Crystal	Space group	System	Functional	Remark	Result
Sc2GaAlO6	R3	-	r2SCAN meta-GGA	doubtful	CBM effective mass 2.80 mₑ
Al2NP	P3m1	[0001]–[1-100] shear strain: +6.75%	DFT (PBEsol)	-	lowest ω_opt(Γ) (< 0 if imaginary) 145.3 cm⁻¹